Compound; Symmetry; Case; Method; Remark; N(E) within ~0.4 eV of E_F [states/eV per atom]; Energy relative to the unstrained structure [meV atom⁻¹]; Uniaxial stress σ (positive in tension) [GPa]
TiMo₂TaS₈; P6̄m2, no. 187; +0.8% [11̄00] uniaxial strain; GFN1-xTB (tight binding); doubtful: it relaxed to a cell whose proportions differ from the given one's by over 8%; 0.462; 0.456; 0.962